1. Cd₂AsF (space group R3̄m), under 10 GPa pressure: r2SCAN density of electronic states g(E) within roughly 0.2 eV on either side of the Fermi level 0.019 states/eV per atom
2. PtCdAl₂ (space group P3̄m1), in the unit cell of PtZnAl₂: PBEsol density of electronic states g(E) within roughly 0.2 eV on either side of the Fermi level 0.458 states/eV per atom, average Fermi velocity 7.946 10⁵ m/s
3. TaSi3C2Ge2 (space group P3m1), at 4 GPa: r2SCAN+rVV10 density of electronic states g(E) within roughly 0.2 eV on either side of the Fermi level 0.220 states/eV per atom
4. Zr₄TiN₅ (space group C2/m), +1.5% (001) biaxial strain: PBE density of electronic states g(E) within roughly 0.2 eV on either side of the Fermi level 0.397 states/eV per atom, energy relative to the unstrained structure 7.917 meV atom⁻¹, mean in-plane normal stress in the tension-positive convention 7.071 GPa
5. Na₂Ni₂CS (space group P4mm), -1% (001) biaxial strain: PBEsol density of electronic states g(E) within roughly 0.2 eV on either side of the Fermi level 0.465 states/eV per atom, energy relative to the unstrained structure 1.411 meV atom⁻¹, mean in-plane normal stress in the tension-positive convention -1.216 GPa
6. GeSb₂Te₄ (GST124) (space group R3̄m), -1% (0001) biaxial strain: WC (remark: doubtful) density of electronic states g(E) within roughly 0.2 eV on either side of the Fermi level 0.333 states/eV per atom
7. Mo3Sb2 (space group R-3m), at 3 GPa: r2SCAN density of electronic states g(E) within roughly 0.2 eV on either side of the Fermi level 0.658 states/eV per atom
8. CuSn₃O₄ (space group P4mm), +3% (001) biaxial strain: rev-vdW-DF2 density of electronic states g(E) within roughly 0.2 eV on either side of the Fermi level 0.258 states/eV per atom, energy relative to the unstrained structure 16.36 meV atom⁻¹, mean in-plane normal stress in the tension-positive convention 5.071 GPa
9. HfSiGe₂ (space group R3m): PBE (remark: doubtful) density of electronic states g(E) within roughly 0.2 eV on either side of the Fermi level 0.235 states/eV per atom
10. RbGaCuN₂ (space group P4̄m2): PBE density of electronic states g(E) within roughly 0.2 eV on either side of the Fermi level 0.786 states/eV per atom
11. MgY₂C₂ (space group P6̄m2): r2SCAN (remark: doubtful) density of electronic states g(E) within roughly 0.2 eV on either side of the Fermi level 0.055 states/eV per atom
12. Cu₃GaN (space group Pm3̄m), under 5 GPa pressure: r2SCAN+SOC density of electronic states g(E) within roughly 0.2 eV on either side of the Fermi level 0.355 states/eV per atom
13. TaMo (space group Cmmm), +1.6% (001) biaxial strain, out-of-plane dimension fixed: PBEsol density of electronic states g(E) within roughly 0.2 eV on either side of the Fermi level 0.716 states/eV per atom, average Fermi velocity 6.604 10⁵ m/s, energy relative to the unstrained structure 13.29 meV atom⁻¹, mean in-plane normal stress in the tension-positive convention 7.660 GPa
14. Si₄GeC₃ (space group P4̄3m), -3% (110) biaxial strain, out-of-plane dimension fixed: LDA density of electronic states g(E) within roughly 0.2 eV on either side of the Fermi level 0.116 states/eV per atom
15. LaTaTe (space group P4/nmm), at 2 GPa: PBE density of electronic states g(E) within roughly 0.2 eV on either side of the Fermi level 1.550 states/eV per atom
16. AuInSe2 (space group P3m1): r2SCAN density of electronic states g(E) within roughly 0.2 eV on either side of the Fermi level 0.167 states/eV per atom, average Fermi velocity 4.000 10⁵ m/s
17. SrPb (space group Cmcm), -1% uniaxial strain along [100]: PBEsol density of electronic states g(E) within roughly 0.2 eV on either side of the Fermi level 0.455 states/eV per atom, average Fermi velocity 4.521 10⁵ m/s, energy relative to the unstrained structure 0.621 meV atom⁻¹, applied uniaxial stress (σ > 0 for tension) -0.491 GPa
18. FeTaSe4, sheet: PBEsol density of electronic states g(E) within roughly 0.2 eV on either side of the Fermi level 0.292 states/eV per atom
19. Ru4N3 (space group I4/mmm), on the lattice of Nb4N3: LDA density of electronic states g(E) within roughly 0.2 eV on either side of the Fermi level 1.417 states/eV per atom, maximum spin magnetic moment on a single atom 0.000 μ_B
20. V₂Se₅ (space group I4/mmm): PBEsol density of electronic states g(E) within roughly 0.2 eV on either side of the Fermi level 0.771 states/eV per atom
21. Cr₂Se₃ (chromium(III) selenide) (space group R3̄): LDA (remark: doubtful) density of electronic states g(E) within roughly 0.2 eV on either side of the Fermi level 0.220 states/eV per atom
22. PTaC₂ (space group P6₃mc): LAK density of electronic states g(E) within roughly 0.2 eV on either side of the Fermi level 0.582 states/eV per atom
23. InFeO₃ (space group Pm3̄m), in the unit cell of LaFeO₃: PBE+U density of electronic states g(E) within roughly 0.2 eV on either side of the Fermi level 0.270 states/eV per atom, electron spin polarization in an energy window around EF 36.18 %, maximum spin magnetic moment on a single atom 4.082 μ_B
24. TiRuO4 (space group Cmmm): LDA density of electronic states g(E) within roughly 0.2 eV on either side of the Fermi level 0.625 states/eV per atom, electron spin polarization in an energy window around EF -34.08 %, maximum spin magnetic moment on a single atom 0.629 μ_B